DFT results

Formula  Symmetry  Theory  Result
ordered Hf2Sn0.5Si0.5  #124  r2SCAN  unscreened intraband plasma energy 3.35 eV; lowest of the three principal unscreened plasma energies 2.59 eV; lowest bulk plasmon energy 16.78 eV; absorptance averaged over the solar spectrum in the opaque limit 47 %; luminous transmittance of a 10 nm thick film 28 %; width of the photon-energy range with hyperbolic dispersion 0.00 eV
YMg6Ti  P4/mmm  r2SCAN  minimum magnesium–titanium bond distance d_min 3.09 Å; nearest-neighbour Mg–Mg distance 3.10 Å; minimum yttrium–magnesium bond distance d_min 3.24 Å
C15H13MnN2O4  #2  r2SCAN+rVV10 shifted to the HSE06 gap  direct absorption onset at α = 1 μm⁻¹ 3.15 eV; calculated blueshift of the absorption onset from the bandgap 0.03 eV; direct absorption onset at α = 10 μm⁻¹ 3.17 eV; α_dir(589 nm) 0.00 per μm; maximum theoretical PV efficiency for a 0.5-micrometer-thick absorber (direct absorption only) 2.3 %
Ti8CN3  #12  r2SCAN  Fermi-level DOS projected onto Ti 3d orbitals (per eV per Ti atom) 0.81; Fermi-level DOS projected onto C 2p orbitals (per eV per C atom) 0.095; Fermi-level DOS projected onto N 2p orbitals (per eV per N atom) 0.057